| compound | system | functional | remark | result |
|---|---|---|---|---|
| freestanding (010)-oriented monoclinic ZrO₂ (P21/c) thin film with a thickness of 6 cation layers | O-to-N exchange at 3:2, 1× per face per 27 Å² cell | HSE06 on r²SCAN+rVV10 geometries | not checked against measurements; the k-mesh can miss a band edge | two-surface average ionization energy (IE) 6.02 eV; electron affinity averaged over both surfaces 2.40 eV |
| free-standing HfO₂ slab (parent phase: tetragonal P42/nmc, orientation: (100), cation layers: 8) | indexed in a 3.6 × 3.6 × 5.2 Å basis, double-sided replacement of oxygen with NH, 1 per side per 37 Å² cell | one-shot HSE06 on r²SCAN+rVV10 orbitals and geometries | this method missed its lab check; it may have no barrier to the lower form; sensitive to the arrangement of H; only metastable; the k-mesh can miss a band edge | IP (bulk VBM, average of both sides) 7.24 eV |
| a free-standing (101) film of 6 cation layers cut from anatase (I41/amd) TiO2 | 2×1 cell, bare, doped with 1 Ba for Ti and 1 O vacancy per 39 Å² cell, dopants in the second cation layer | r²SCAN+rVV10 | not checked against measurements; the k-mesh can miss a band edge | E_vac − E_VBM at the surface closest to the dopants 7.97 eV; ionization energy (IE) on the side opposite the dopants 7.69 eV; electron affinity Eea of the film face nearer the dopant atoms 5.29 eV; E_vac − E_CBM at the far surface 5.01 eV; calculated band gap (counting any surface states) 2.68 eV |
| Pca2_1 HfO₂ (111) slab in vacuum (6 cation layers) | polar axis c, 1 OH⁻ on the positive face and 1 H⁺ on the negative face, with 2 La for Hf and 1 O vacancy per 45 Å² cell, dopants in the outermost cation layer at the positive face | r²SCAN+rVV10 | not checked against measurements; sensitive to the arrangement of H; the k-mesh can miss a band edge | IP of the P+ surface 5.49 eV; ionization potential of the negatively polarized surface 6.30 eV; χ (P⁺ surface) 1.08 eV; P− surface electron affinity 1.89 eV; calculated band gap (counting any surface states) 4.41 eV |
| a free-standing (100) film of 8 cation layers cut from tetragonal (P42/nmc) Hf0.5Zr0.5O2 | indexed on a 3.6 × 3.6 × 5.2 Å cell, Hf and Zr in alternate planes, with 1 × (O added as a peroxide) on each face per 37 Å² cell | one-shot HSE06 on r²SCAN+rVV10 orbitals and geometries | not checked against measurements; it may have no barrier to the lower form; only metastable; the k-mesh can miss a band edge | ionization potential (IP) at the face with the higher vacuum level 7.16 eV; ionization energy (IE) on the side with the lower vacuum energy 7.13 eV; higher-vacuum-level-side electron affinity 2.11 eV; electron affinity (EA) on the lower-vacuum-level side 2.08 eV; calculated band gap (counting any surface states) 5.05 eV |
| free-standing TiO₂(110) thin film (rutile, P42/mnm, 6 cation layers) | 2×1 cell, bare, 1 Si_Ti per 38 Å² cell, dopants in the middle layers | one-shot HSE06 on r²SCAN+rVV10 orbitals and geometries | not checked against measurements; the k-mesh can miss a band edge | ionization potential (IP) at the face with the higher vacuum level 8.31 eV; ionization energy (IE) on the side with the lower vacuum energy 8.14 eV |
| Pca2_1 ZrO₂ (111) slab in vacuum (6 cation layers) | P ∥ c, 1 × (OH⁻ at +P, H⁺ at −P), 1 Sr_Zr + 1 V_O per 46 Å² cell, dopants in the −P surface cation layer | one-shot HSE06 on r²SCAN+rVV10 orbitals and geometries | not checked against measurements; includes a lasting rearrangement of the host; sensitive to the arrangement of H; the k-mesh can miss a band edge | IP of the P+ surface 7.29 eV; ionization potential of the negatively polarized surface 6.06 eV; χ (P⁺ surface) 2.12 eV; P− surface electron affinity 0.90 eV; calculated band gap (counting any surface states) 5.16 eV |
| freestanding (100)-oriented film of TiO₂ in the α-PbO₂ structure (Pbcn, 6 cation layers thick) | indexing cell 4.5 Å × 5.5 Å × 4.9 Å, H₂O uptake of 1 per 27 Å² per side | r²SCAN+rVV10 | the same calculation in HSE06 missed its lab check; sensitive to the arrangement of H; the k-mesh can miss a band edge | IP (bulk VBM, average of both sides) 7.42 eV |
| Pca2_1 HfO₂ (100) slab in vacuum (6 cation layers) | polar axis c, 1×2 cell, bare, doped with 1 Al for Hf and 1 F for O per 51 Å² cell, dopants in the middle layers | r²SCAN+rVV10 | not checked against measurements; the doped film is only metastable; the k-mesh can miss a band edge | ionization potential (IP) at the face with the higher vacuum level 7.68 eV; ionization energy (IE) on the side with the lower vacuum energy 7.51 eV; higher-vacuum-level-side electron affinity 3.43 eV; electron affinity (EA) on the lower-vacuum-level side 3.27 eV; calculated band gap (counting any surface states) 4.25 eV |
| free-standing ZrO₂ slab (parent phase: tetragonal P42/nmc, orientation: (101), cation layers: 6) | indexed on a 3.6 × 3.6 × 5.2 Å cell, with 2 H2O taken up on each face, doped with 1 Ti for Zr per 45 Å² cell, dopants in the second cation layer | one-shot HSE06 on r²SCAN+rVV10 orbitals and geometries | not checked against measurements; sensitive to the arrangement of H; the k-mesh can miss a band edge | E_vac − E_VBM at the surface closest to the dopants 7.56 eV; ionization energy (IE) on the side opposite the dopants 7.39 eV; electron affinity Eea of the film face nearer the dopant atoms 2.23 eV; E_vac − E_CBM at the far surface 2.06 eV; calculated band gap (counting any surface states) 5.33 eV |
| suspended 6-cation-layer-thick TiO₂ membrane cut parallel to the (101) plane of anatase (I41/amd) | 2×1 cell, bare, 2 In on Ti sites and 1 O vacancy per 39 Å² cell, dopants in the middle layers | r²SCAN+rVV10 | not checked against measurements; the k-mesh can miss a band edge | two-surface average ionization energy (IE) 7.71 eV; electron affinity averaged over both surfaces 4.87 eV; calculated band gap (counting any surface states) 2.84 eV |
| free-standing GeO₂(110) thin film (rutile, P42/mnm, 4 cation layers) | 1 × (one O → 2 Cl) per face, 2×1 cell, 36 Å² | r²SCAN+rVV10 | not checked against measurements; the k-mesh can miss a band edge | two-surface average ionization energy (IE) 8.10 eV; electron affinity averaged over both surfaces 5.73 eV; calculated band gap (counting any surface states) 2.37 eV |
| a free-standing (-111) film of 6 cation layers cut from monoclinic (P21/c) Hf0.5Zr0.5O2 | Hf and Zr in alternate planes, bare, doped with 2 Sm for Hf and 1 O vacancy per 44 Å² cell, dopants in the second cation layer | one-shot HSE06 on r²SCAN+rVV10 orbitals and geometries | not checked against measurements; includes a move of the O vacancy to the surface; the k-mesh can miss a band edge; 4f levels left out | E_vac − E_VBM at the surface closest to the dopants 7.31 eV; ionization energy (IE) on the side opposite the dopants 7.56 eV; electron affinity Eea of the film face nearer the dopant atoms 2.05 eV; E_vac − E_CBM at the far surface 2.30 eV; calculated band gap (counting any surface states) 5.26 eV |
| freestanding (001)-oriented monoclinic ZrO₂ (P21/c) thin film with a thickness of 6 cation layers | 2×1, no adsorbates, 2 Y_Zr + 1 V_O / 54 Å², dopants in the outermost cation layer | one-shot HSE06 on r²SCAN+rVV10 orbitals and geometries | not checked against measurements; the k-mesh can miss a band edge | E_vac − E_VBM at the surface closest to the dopants 7.41 eV; ionization energy (IE) on the side opposite the dopants 8.60 eV; electron affinity Eea of the film face nearer the dopant atoms 2.26 eV; E_vac − E_CBM at the far surface 3.44 eV; calculated band gap (counting any surface states) 5.15 eV |
| free-standing (0001) film of 4 cation layers cut from hexagonal (P-3m1) La₂O₃ | orientation referred to a 3.9 Å × 3.9 Å × 6.1 Å cell, 2×2 periodic cell, after adsorption of 1 NH₃ per 53 Å² on each face | one-shot HSE06 on r²SCAN+rVV10 orbitals and geometries | not checked against measurements; sensitive to the arrangement of H; the k-mesh can miss a band edge | two-surface average ionization energy (IE) 5.36 eV; electron affinity averaged over both surfaces 0.72 eV; calculated band gap (counting any surface states) 4.64 eV |
| freestanding (111)-oriented monoclinic Hf₀.₅Zr₀.₅O₂ (P21/c) thin film with a thickness of 6 cation layers | Hf and Zr in alternate planes, bare, doped with 1 Si for Hf per 49 Å² cell, dopants in the middle layers | r²SCAN+rVV10 | not checked against measurements; the k-mesh can miss a band edge | ionization potential (IP) at the face with the higher vacuum level 7.15 eV; ionization energy (IE) on the side with the lower vacuum energy 6.71 eV; higher-vacuum-level-side electron affinity 3.23 eV; electron affinity (EA) on the lower-vacuum-level side 2.79 eV; calculated band gap (counting any surface states) 3.92 eV |